Relaxed structures from a DFT study of Zn on Ga's site at the Ga core of the Lomer edge dislocation in GaAs (F-43m)

They can include metastable forms and reference structures, such as a clean host or a free molecule. Learned potentials proposed many of the starting structures, and made any amorphous part.

The defect in the dipole's cell (As280Ga279Zn, charge -1), relaxed in r2SCAN:
560
Lattice="19.9079 -20.1493 -2.0116 19.9108 20.1493 1.9971 0 0 16.0337" pbc="T T T"
Ga 19.95 -18.004 -0.008
As 22.044 -16.568 -0.009
As 18.073 -16.512 -0.008
Ga 24.428 -12.284 -0.009
Ga 20.438 -12.25 -0.008
Ga 16.543 -12.139 -0.006
Ga 12.63 -11.975 -0.005
As 26.51 -10.886 -0.01
As 18.531 -10.754 -0.008
As 22.451 -10.811 -0.009
As 10.615 -10.671 -0.006
As 14.637 -10.676 -0.007
Ga 8.637 -6.671 -0.002
Ga 12.592 -6.666 -0.005
Ga 16.498 -6.568 -0.002
Ga 20.362 -6.473 -0.009
Ga 24.374 -6.468 -0.01
Ga 28.467 -6.38 -0.011
Ga 32.582 -6.38 -0.012
As 10.611 -5.351 -0.013
As 6.727 -5.226 -0.002
As 14.509 -5.232 0.001
As 18.352 -5.035 -0.01
As 22.316 -5.027 -0.009
As 26.355 -4.976 -0.01
As 34.694 -4.976 -0.012
As 30.525 -4.856 -0.012
Ga 9.409 -1.252 -0.018
Ga 11.845 -1.27 -0.017
Ga 5.563 -0.823 -0.005
Ga 15.669 -0.825 -0.014
Ga 1.545 -0.743 -0.001
Ga 19.685 -0.743 -0.009
Ga 23.724 -0.699 -0.009
Ga 37.325 -0.699 -0.014
Ga 27.816 -0.621 -0.011
Ga 33.234 -0.621 -0.012
As 19.556 -19.405 1.997
Ga 18.29 -15.095 1.997
Ga 22.257 -15.144 1.995
As 20.329 -13.675 1.995
As 24.345 -13.738 1.995
As 16.476 -13.518 1.998
Ga 18.531 -9.363 1.999
Ga 22.451 -9.366 1.995
Ga 26.498 -9.396 1.994
Ga 10.616 -9.33 2.001
Ga 14.623 -9.33 1.998
As 8.606 -8.017 2.001
As 12.621 -8.014 1.998
As 16.581 -7.938 2
As 20.469 -7.899 1.996
As 24.462 -7.929 1.994
As 28.511 -7.877 1.993
Ga 10.616 -4.031 1.998
Ga 6.851 -3.865 2.001
Ga 14.384 -3.868 2
Ga 18.154 -3.625 1.996
Ga 22.125 -3.595 1.995
Ga 26.218 -3.52 1.994
Ga 34.832 -3.52 1.992
Ga 30.525 -3.362 1.993
As 8.793 -2.51 1.998
As 12.441 -2.515 2.006
As 5.125 -2.215 2.002
As 16.107 -2.214 1.995
As 20.045 -2.149 1.996
As 24.056 -2.118 1.995
As 36.993 -2.118 1.99
As 28.221 -2.024 1.994
As 32.828 -2.024 1.992
Ga 8.184 1.903 1.998
Ga 13.056 1.899 1.991
Ga 4.055 2.095 2.002
Ga 17.178 2.095 1.995
Ga 21.19 2.144 1.996
Ga 25.128 2.205 1.995
Ga 35.924 2.206 1.99
Ga 28.792 2.681 1.993
Ga 32.259 2.681 1.992
As 10.617 3.102 1.998
As 6.24 3.465 2.002
As 14.995 3.466 1.998
As 19.097 3.582 1.997
As 23.067 3.635 1.996
As 26.77 3.932 1.994
As 34.282 3.932 1.992
As 30.526 4.277 1.993
Ga 8.599 7.713 2
Ga 12.634 7.712 1.999
Ga 16.715 7.868 2
Ga 20.705 7.9 1.997
Ga 24.598 8.009 1.995
Ga 28.512 8.173 1.993
As 10.616 9.24 2
As 14.631 9.264 1.999
As 18.692 9.34 1.999
As 22.611 9.396 1.995
As 26.504 9.472 1.994
Ga 24.648 13.585 1.996
Ga 16.767 13.68 1.999
Ga 20.779 13.676 1.997
As 18.825 15.122 1.997
As 22.789 15.113 1.996
Ga 19.95 -18.004 4.001
As 22.044 -16.567 4
As 18.073 -16.512 4.001
Ga 20.44 -12.253 4.001
Ga 24.429 -12.285 3.999
Ga 16.543 -12.14 4.002
Ga 12.63 -11.978 4.003
As 26.51 -10.886 3.998
As 18.533 -10.758 4.002
As 22.452 -10.812 3.999
As 10.615 -10.674 4.004
As 14.636 -10.677 4.003
Ga 8.635 -6.676 4.005
Ga 12.596 -6.673 4.003
Ga 16.497 -6.567 4.003
Ga 20.363 -6.475 4
Ga 24.374 -6.469 3.999
Ga 28.467 -6.38 3.998
Ga 32.582 -6.38 3.997
As 10.614 -5.361 4.005
As 6.728 -5.226 4.005
As 14.506 -5.228 4.004
As 18.353 -5.037 4.001
As 22.316 -5.027 4
As 26.355 -4.976 3.998
As 34.694 -4.976 3.996
As 30.525 -4.856 3.997
Ga 9.4 -1.243 4.004
Ga 11.835 -1.245 4.004
Ga 5.558 -0.825 4.007
Ga 15.674 -0.827 4.002
Ga 1.544 -0.743 4.008
Ga 19.687 -0.743 4.001
Ga 23.724 -0.699 3.999
Ga 37.326 -0.698 3.995
Ga 27.817 -0.621 3.998
Ga 33.234 -0.621 3.996
As 7.752 0.528 4.006
As 13.481 0.528 4.003
As 3.679 0.692 4.008
As 17.552 0.693 4.001
As 21.584 0.743 4
As 25.621 0.816 4
As 35.43 0.817 3.994
As 29.282 1.342 3.998
As 31.77 1.343 3.997
Ga 10.617 4.623 4.005
Ga 6.401 4.906 4.006
Ga 14.833 4.905 4.003
Ga 18.884 5.006 4.001
Ga 22.851 5.052 4
Ga 26.68 5.306 3.998
Ga 34.372 5.307 3.996
Ga 30.526 5.578 3.997
As 8.581 6.21 4.005
As 12.652 6.209 4.004
As 16.796 6.412 4.002
As 20.813 6.475 4.001
As 24.665 6.63 3.998
As 28.516 6.837 3.997
As 32.535 6.837 3.996
Ga 10.616 10.743 4.005
Ga 14.643 10.753 4.004
Ga 18.692 10.785 4.002
Ga 22.613 10.789 4
Ga 26.517 10.817 3.999
As 16.679 12.22 4.003
As 24.564 12.215 4
As 12.63 12.272 4.004
As 20.674 12.252 4.001
Ga 22.988 16.526 4
Ga 19.016 16.554 4.002
As 21.096 18.001 4
As 19.555 -19.406 6.006
Ga 18.29 -15.095 6.005
Ga 22.257 -15.144 6.005
As 20.328 -13.674 6.005
As 24.344 -13.737 6.003
As 16.475 -13.518 6.007
Ga 18.531 -9.363 6.005
Ga 22.451 -9.366 6.004
Ga 26.498 -9.396 6.002
Ga 10.616 -9.33 6.008
Ga 14.623 -9.33 6.007
As 8.606 -8.017 6.01
As 12.621 -8.014 6.009
As 16.581 -7.938 6.005
As 20.469 -7.899 6.005
As 24.462 -7.929 6.003
As 28.511 -7.878 6.002
Ga 10.616 -4.03 6.012
Ga 6.851 -3.865 6.009
Ga 14.384 -3.867 6.007
Ga 18.154 -3.625 6.006
Ga 22.125 -3.595 6.004
Ga 26.218 -3.52 6.002
Ga 34.832 -3.52 6.001
Ga 30.525 -3.362 6.002
As 8.792 -2.51 6.011
As 12.441 -2.515 6.003
As 5.125 -2.215 6.012
As 16.107 -2.214 6.009
As 20.045 -2.149 6.006
As 24.056 -2.118 6.004
As 36.993 -2.118 5.999
As 28.221 -2.024 6.002
As 32.828 -2.024 6.001
Ga 8.184 1.903 6.015
Ga 13.055 1.899 6.014
Ga 4.055 2.095 6.013
Ga 17.179 2.095 6.007
Ga 21.19 2.145 6.005
Ga 25.128 2.205 6.004
Ga 35.924 2.206 5.999
Ga 28.792 2.681 6.002
Ga 32.259 2.681 6.001
As 10.617 3.102 6.011
As 6.24 3.465 6.011
As 14.995 3.466 6.007
As 19.097 3.583 6.006
As 23.067 3.636 6.005
As 26.77 3.932 6.002
As 34.282 3.933 6
As 30.526 4.277 6.001
Ga 8.599 7.713 6.01
Ga 12.634 7.712 6.009
Ga 16.715 7.868 6.005
Ga 20.703 7.899 6.005
Ga 24.597 8.007 6.003
Ga 28.511 8.171 6.002
As 10.616 9.239 6.009
As 14.631 9.263 6.007
As 18.692 9.339 6.005
As 22.61 9.394 6.004
As 26.503 9.469 6.003
Ga 24.647 13.585 6.003
Ga 16.767 13.68 6.007
Ga 20.779 13.676 6.006
As 18.826 15.122 6.006
As 22.789 15.113 6.005
Ga 19.949 -18.004 8.01
As 22.042 -16.568 8.009
As 18.072 -16.512 8.009
Ga 24.429 -12.285 8.008
Ga 20.438 -12.25 8.01
Ga 16.542 -12.139 8.011
Ga 12.63 -11.976 8.012
As 26.51 -10.886 8.007
As 18.531 -10.754 8.012
As 22.451 -10.812 8.008
As 10.615 -10.671 8.014
As 14.636 -10.676 8.012
Ga 8.637 -6.671 8.012
Ga 12.592 -6.665 8.012
Ga 16.498 -6.568 8.007
Ga 20.362 -6.473 8.009
Ga 24.374 -6.468 8.007
Ga 28.467 -6.38 8.006
Ga 32.582 -6.381 8.005
As 10.611 -5.351 8.023
As 6.727 -5.226 8.012
As 14.509 -5.231 8.007
As 18.352 -5.035 8.012
As 22.316 -5.027 8.009
As 26.355 -4.976 8.007
As 34.694 -4.976 8.005
As 30.525 -4.856 8.006
Ga 9.408 -1.252 8.027
Ga 11.845 -1.27 8.027
Ga 5.563 -0.823 8.018
Ga 15.669 -0.825 8.018
Ga 1.545 -0.743 8.017
Ga 19.685 -0.742 8.011
Ga 23.724 -0.699 8.008
Ga 37.325 -0.698 8.003
Ga 27.817 -0.621 8.007
Ga 33.234 -0.621 8.005
As 7.757 0.523 8.017
As 13.476 0.522 8.016
As 3.68 0.691 8.017
As 17.551 0.692 8.011
As 21.584 0.743 8.009
As 25.621 0.816 8.008
As 35.43 0.817 8.003
As 29.282 1.342 8.006
As 31.77 1.343 8.005
Ga 10.616 4.619 8.022
Ga 6.4 4.907 8.016
Ga 14.839 4.913 8.009
Ga 18.886 5.007 8.01
Ga 22.851 5.053 8.009
Ga 26.68 5.306 8.007
Ga 34.372 5.307 8.005
Ga 30.526 5.578 8.006
As 8.581 6.209 8.014
As 12.652 6.208 8.012
As 16.8 6.417 8.007
As 20.814 6.476 8.009
As 24.665 6.63 8.008
As 28.516 6.837 8.007
As 32.535 6.838 8.005
Ga 10.617 10.743 8.013
Ga 14.643 10.752 8.012
Ga 18.691 10.783 8.01
Ga 22.613 10.788 8.007
Ga 26.516 10.816 8.007
As 16.679 12.219 8.011
As 24.563 12.214 8.007
As 12.63 12.271 8.012
As 20.673 12.251 8.009
Ga 22.988 16.526 8.01
Ga 19.016 16.554 8.011
As 21.096 18.001 8.009
As 19.55 -19.406 10.014
Ga 18.29 -15.095 10.014
Ga 22.256 -15.143 10.013
As 20.327 -13.674 10.013
As 24.344 -13.738 10.012
As 16.475 -13.518 10.015
Ga 18.526 -9.358 10.015
Ga 22.45 -9.365 10.012
Ga 26.497 -9.396 10.011
Ga 10.616 -9.324 10.018
Ga 14.622 -9.325 10.015
As 8.607 -8.011 10.019
As 12.622 -8.008 10.018
As 16.576 -7.93 10.017
As 20.467 -7.898 10.014
As 24.462 -7.929 10.011
As 28.51 -7.878 10.01
Ga 10.621 -3.997 10.023
Ga 6.862 -3.858 10.012
Ga 14.357 -3.856 9.999
Ga 18.144 -3.617 10.015
Ga 22.123 -3.594 10.012
Ga 26.217 -3.52 10.011
Ga 34.831 -3.52 10.009
Ga 30.524 -3.361 10.01
As 8.785 -2.49 10.042
As 12.441 -2.491 10.038
As 5.125 -2.217 10.02
As 16.097 -2.213 10.022
As 20.043 -2.149 10.014
As 24.056 -2.119 10.012
As 36.992 -2.118 10.007
As 28.221 -2.024 10.011
As 32.828 -2.024 10.009
Ga 8.174 1.9 10.029
Ga 13.077 1.899 10.033
Ga 4.052 2.095 10.023
Ga 17.181 2.096 10.016
Ga 21.192 2.144 10.014
Ga 25.129 2.205 10.013
Ga 35.923 2.206 10.007
Ga 28.792 2.681 10.011
Ga 32.26 2.681 10.01
As 10.617 3.093 10.021
As 6.235 3.466 10.018
As 15.004 3.475 10.007
As 19.1 3.583 10.014
As 23.069 3.636 10.013
As 26.77 3.932 10.011
As 34.281 3.933 10.009
As 30.526 4.277 10.01
Ga 8.598 7.712 10.019
Ga 12.635 7.71 10.018
Ga 16.714 7.865 10.015
Ga 20.704 7.899 10.014
Ga 24.598 8.008 10.012
Ga 28.512 8.173 10.011
As 10.617 9.239 10.017
As 14.631 9.263 10.016
As 18.691 9.338 10.015
As 22.611 9.396 10.013
As 26.504 9.472 10.012
Ga 24.647 13.585 10.01
Ga 16.767 13.68 10.015
Ga 20.778 13.675 10.014
As 18.825 15.122 10.014
As 22.789 15.112 10.013
Ga 19.948 -18.004 12.018
As 22.042 -16.567 12.017
As 18.072 -16.512 12.018
Ga 24.428 -12.285 12.016
Ga 20.437 -12.249 12.017
Ga 16.542 -12.138 12.019
Ga 12.63 -11.974 12.02
As 26.509 -10.885 12.015
As 18.53 -10.754 12.019
As 22.451 -10.812 12.016
As 10.615 -10.67 12.021
As 14.636 -10.674 12.019
Ga 8.64 -6.662 12.022
Ga 12.596 -6.656 12.02
Ga 16.483 -6.553 12.019
Ga 20.359 -6.471 12.017
Ga 24.373 -6.468 12.015
Ga 28.466 -6.38 12.014
Ga 32.582 -6.38 12.013
As 10.615 -5.345 12.022
As 6.73 -5.217 12.022
As 14.499 -5.206 12.02
As 18.348 -5.034 12.018
As 22.314 -5.026 12.017
As 26.354 -4.976 12.015
As 34.694 -4.976 12.013
As 30.524 -4.856 12.014
Ga 9.486 -1.165 12.021
Zn 11.865 -1.203 12.022
Ga 5.554 -0.82 12.023
Ga 15.653 -0.8 12.019
Ga 1.538 -0.741 12.025
Ga 19.689 -0.739 12.018
Ga 23.727 -0.698 12.016
Ga 37.322 -0.698 12.012
Ga 27.817 -0.621 12.015
Ga 33.233 -0.621 12.013
As 7.728 0.518 12.023
As 13.488 0.536 12.019
As 3.669 0.69 12.025
As 17.558 0.689 12.018
As 21.589 0.743 12.017
As 25.623 0.816 12.017
As 35.428 0.817 12.011
As 29.282 1.342 12.015
As 31.77 1.343 12.014
Ga 10.615 4.617 12.021
Ga 6.399 4.906 12.023
Ga 14.837 4.904 12.019
Ga 18.886 5.006 12.018
Ga 22.852 5.053 12.017
Ga 26.68 5.306 12.015
Ga 34.372 5.307 12.013
Ga 30.526 5.579 12.014
As 8.581 6.209 12.022
As 12.652 6.206 12.021
As 16.798 6.413 12.019
As 20.814 6.476 12.018
As 24.666 6.63 12.016
As 28.516 6.837 12.015
As 32.535 6.838 12.014
Ga 10.616 10.743 12.021
Ga 14.644 10.753 12.02
Ga 18.692 10.783 12.019
Ga 22.615 10.791 12.017
Ga 26.519 10.82 12.016
As 16.679 12.219 12.02
As 24.565 12.218 12.017
As 12.63 12.272 12.021
As 20.673 12.251 12.018
Ga 22.989 16.528 12.017
Ga 19.015 16.554 12.018
As 21.094 18 12.018
As 19.555 -19.406 14.022
Ga 18.29 -15.095 14.022
Ga 22.256 -15.143 14.021
As 20.327 -13.674 14.021
As 24.344 -13.737 14.021
As 16.475 -13.518 14.023
Ga 18.526 -9.358 14.022
Ga 22.45 -9.365 14.02
Ga 26.497 -9.396 14.019
Ga 10.616 -9.324 14.025
Ga 14.622 -9.325 14.024
As 8.607 -8.011 14.025
As 12.622 -8.008 14.022
As 16.576 -7.93 14.021
As 20.467 -7.898 14.021
As 24.462 -7.929 14.019
As 28.51 -7.877 14.018
Ga 10.623 -3.997 14.021
Ga 6.863 -3.857 14.031
Ga 14.358 -3.857 14.043
Ga 18.144 -3.617 14.021
Ga 22.123 -3.594 14.021
Ga 26.217 -3.52 14.019
Ga 34.831 -3.52 14.017
Ga 30.524 -3.361 14.018
As 8.787 -2.49 14
As 12.443 -2.492 14.006
As 5.125 -2.217 14.027
As 16.097 -2.214 14.016
As 20.043 -2.149 14.021
As 24.056 -2.119 14.02
As 36.992 -2.118 14.016
As 28.221 -2.024 14.019
As 32.828 -2.024 14.017
Ga 8.173 1.9 14.017
Ga 13.076 1.899 14.006
Ga 4.052 2.095 14.027
Ga 17.181 2.096 14.019
Ga 21.192 2.145 14.021
Ga 25.129 2.205 14.021
Ga 35.923 2.206 14.015
Ga 28.792 2.681 14.018
Ga 32.26 2.681 14.017
As 10.617 3.094 14.022
As 6.235 3.466 14.029
As 15.004 3.475 14.032
As 19.1 3.583 14.023
As 23.069 3.636 14.022
As 26.77 3.932 14.02
As 34.281 3.933 14.017
As 30.526 4.277 14.018
Ga 8.598 7.712 14.025
Ga 12.635 7.71 14.024
Ga 16.714 7.865 14.023
Ga 20.705 7.9 14.022
Ga 24.599 8.009 14.02
Ga 28.512 8.174 14.019
As 10.617 9.239 14.025
As 14.631 9.263 14.024
As 18.691 9.338 14.023
As 22.611 9.396 14.021
As 26.504 9.472 14.02
Ga 24.653 13.591 14.02
Ga 16.768 13.68 14.024
Ga 20.78 13.677 14.022
As 18.825 15.122 14.023
As 22.79 15.114 14.021
As 7.757 0.523 16.029
As 13.476 0.522 16.023
As 3.68 0.691 16.033
As 17.551 0.692 16.025
As 21.584 0.743 16.025
As 25.621 0.816 16.025
As 35.43 0.817 16.02
As 29.282 1.342 16.023
As 31.77 1.343 16.022
Ga 10.615 4.619 16.021
Ga 6.4 4.908 16.031
Ga 14.839 4.913 16.029
Ga 18.886 5.007 16.026
Ga 22.852 5.053 16.026
Ga 26.68 5.306 16.024
Ga 34.372 5.307 16.021
Ga 30.526 5.579 16.022
As 8.581 6.21 16.03
As 12.652 6.208 16.029
As 16.8 6.417 16.031
As 20.815 6.476 16.027
As 24.666 6.63 16.024
As 28.517 6.837 16.023
As 32.535 6.838 16.021
Ga 10.616 10.743 16.029
Ga 14.644 10.753 16.028
Ga 18.692 10.784 16.027
Ga 22.615 10.791 16.025
Ga 26.519 10.82 16.024
As 16.679 12.22 16.028
As 24.565 12.218 16.024
As 12.63 12.272 16.029
As 20.674 12.252 16.026
Ga 22.989 16.528 16.026
Ga 19.015 16.554 16.027
As 21.094 18 16.026
